r2SCAN+U gives Tutton salt Tl2Ni(SO4)2·6H2O a per-axis rms displacement of Tl atoms from equilibrium at 298 K of 0.179 Å, a per-axis rms displacement of Ni atoms from equilibrium at 298 K of 0.125 Å, a per-axis rms displacement of H atoms from equilibrium at 298 K of 0.190 Å, a per-axis rms displacement of S atoms from equilibrium at 298 K of 0.134 Å and a per-axis rms displacement of O atoms from equilibrium at 298 K of 0.165 Å.

r2SCAN+rVV10 gives Ba2P2Se6 in P21/c a per-axis rms displacement of Ba atoms from equilibrium at 298 K of 0.130 Å, a per-axis rms displacement of P atoms from equilibrium at 298 K of 0.109 Å and a per-axis rms displacement of Se atoms from equilibrium at 298 K of 0.128 Å.

r2SCAN+U gives Fe1 Ge1 Mo1 O6 in P4_2nm a per-axis rms displacement of Fe atoms from equilibrium at 298 K of 0.063 Å, a per-axis rms displacement of Ge atoms from equilibrium at 298 K of 0.055 Å, a per-axis rms displacement of Mo atoms from equilibrium at 298 K of 0.052 Å and a per-axis rms displacement of O atoms from equilibrium at 298 K of 0.068 Å.

r²SCAN gives Li12 Na3 O16 Rb1 Si4 in I4/m a per-axis rms displacement of Rb atoms from equilibrium at 298 K of 0.106 Å, a per-axis rms displacement of Na atoms from equilibrium at 298 K of 0.122 Å, a per-axis rms displacement of Li atoms from equilibrium at 298 K of 0.107 Å, a per-axis rms displacement of Si atoms from equilibrium at 298 K of 0.070 Å and a per-axis rms displacement of O atoms from equilibrium at 298 K of 0.090 Å.

r²SCAN predicts that Nb7 Ni6 in R-3m has a per-axis rms displacement of Nb atoms from equilibrium at 298 K of 0.066 Å and a per-axis rms displacement of Ni atoms from equilibrium at 298 K of 0.069 Å.

r2SCAN+U predicts that orthorhombic NdCoO3 in Pnma has a per-axis rms displacement of Nd atoms from equilibrium at 298 K of 0.064 Å, a per-axis rms displacement of Co atoms from equilibrium at 298 K of 0.050 Å and a per-axis rms displacement of O atoms from equilibrium at 298 K of 0.073 Å.

r2SCAN+rVV10 predicts that NaSn(C2O4)F·H2O in P-1 has a per-axis rms displacement of Na atoms from equilibrium at 298 K of 0.155 Å, a per-axis rms displacement of Sn atoms from equilibrium at 298 K of 0.141 Å, a per-axis rms displacement of H atoms from equilibrium at 298 K of 0.202 Å, a per-axis rms displacement of C atoms from equilibrium at 298 K of 0.137 Å, a per-axis rms displacement of O atoms from equilibrium at 298 K of 0.160 Å and a per-axis rms displacement of F atoms from equilibrium at 298 K of 0.151 Å.

r²SCAN gives Cu1 S7 Si1 Y3 in P6_3 a per-axis rms displacement of Y atoms from equilibrium at 298 K of 0.087 Å, a per-axis rms displacement of Cu atoms from equilibrium at 298 K of 0.104 Å, a per-axis rms displacement of Si atoms from equilibrium at 298 K of 0.079 Å and a per-axis rms displacement of S atoms from equilibrium at 298 K of 0.086 Å.

r2SCAN+rVV10 gives In2 Se4 Sr1 in Cccm a per-axis rms displacement of Sr atoms from equilibrium at 298 K of 0.125 Å, a per-axis rms displacement of In atoms from equilibrium at 298 K of 0.119 Å and a per-axis rms displacement of Se atoms from equilibrium at 298 K of 0.116 Å.

r²SCAN predicts that B4 F2 Gd4 O11 in C2/c has a per-axis rms displacement of Gd atoms from equilibrium at 298 K of 0.068 Å, a per-axis rms displacement of B atoms from equilibrium at 298 K of 0.068 Å, a per-axis rms displacement of O atoms from equilibrium at 298 K of 0.077 Å and a per-axis rms displacement of F atoms from equilibrium at 298 K of 0.104 Å.

r²SCAN predicts that EuCuO2 in R-3m has a per-axis rms displacement of Eu atoms from equilibrium at 298 K of 0.086 Å, a per-axis rms displacement of Cu atoms from equilibrium at 298 K of 0.120 Å and a per-axis rms displacement of O atoms from equilibrium at 298 K of 0.095 Å.

r²SCAN gives Cs1 O2 Tl1 in R-3m a per-axis rms displacement of Cs atoms from equilibrium at 298 K of 0.110 Å, a per-axis rms displacement of Tl atoms from equilibrium at 298 K of 0.086 Å and a per-axis rms displacement of O atoms from equilibrium at 298 K of 0.103 Å.